Calculated properties

Compound & Space group & System & Method & Remark & Result \\
\hline
(010) Y2PdGa2 surface & C2/m, no. 12 & 8.6 Å film & BEEF-vdW & - & work function 3.7 eV \\
Li2ZnSi & P63/mmc & (0001) surface, 16.3 Å film & DFT (r2SCAN) & doubtful & work function 2.2 eV \\
Sc6P2S3O & P-1, no. 2 & neutral Sc monovacancy (next to 2 O, 1 P and 3 S), 36-atom cell & hybrid DFT (HSE06) & - & density of states within about 0.4 eV of the Fermi level 0.282 states/eV per atom \\
Sr2ZrGeO6 & Fm-3m, no. 225 & Al at the Ge position, 1 in 4 & DFT (r2SCAN) & doubtful & substitution energy -1.5 eV \\
CuC3NH4I & - & neutral N monovacancy in a sheet, 40-atom cell & HLE17 & - & net spin moment of the cell 1 μB; largest spin moment on one atom 0.310 μB \\
Fr2ScInCl6 & Fm-3m & - & DFT (r2SCAN) & doubtful & mean electron mass 1.93 electron masses \\
Ba2LaCu3O7 & P4mm, no. 99 & C at the O position (site 3 of 4), 1 in 28 & DFT (r2SCAN) & - & lattice constant a 3.949 Å; lattice constant c 11.57 Å; mean distance from the doped site to its 2 nearest neighbours 1.874 Å; change in volume per atom 0.951 % \\
Hf3Co2Zn3 & P31m & neutral Zn vacancy, 24-atom cell, from the pure elements & DFT (r2SCAN) & - & defect formation energy 1.8 eV \\
(11-20) Zn3S2Te surface & P3m1, no. 156 & 7.9 Å film & PET-OMAD-S+D3(BJ) (machine-learned potential) & - & surface energy 0.6 J/m² \\
Sc3SiC & Pm-3m, no. 221 & neutral interstitial O atom, 40-atom cell, from the pure elements & SevenNet-0 (machine-learned potential) & - & defect formation energy -5.7 eV \\
Ba3CuIn & C2/m, no. 12 & - & DFT (r2SCAN) & - & lattice constant a 19.75 Å; lattice constant b 4.377 Å; lattice constant c 9.958 Å; density 4.559 g/cm³; mean distance to the nearest neighbour 3.239 Å; β of the conventional cell 92.33 ° \\
MgZn2Se2Te & Imm2 & (100) surface, 8.3 Å film & HISS & - & calculated smallest direct gap 3.455 eV \\
Rb2CaMgBi2 & P-4m2, no. 115 & neutral Ca-on-Rb antisite, 24-atom cell & SCAN+rVV10 & - & calculated widest gap near the Fermi level 0.482 eV; calculated gap between filled and empty levels 0.000 eV \\
InAsS3 & - & freestanding sheet & PBEsol+D3(BJ) & - & ionization potential 5.9 eV \\
CaLaZnIn & F-43m, no. 216 & - & PET-OMAD-S (machine-learned potential) & - & longitudinal speed of sound in a polycrystal 3.599 km/s; transverse speed of sound in a polycrystal 1.891 km/s; elastic Debye temperature 210.9 K \\
In4NP3 & - & (11-20)-cut slab, about 10 Å thick & HISS & - & calculated band gap 1.6 eV \\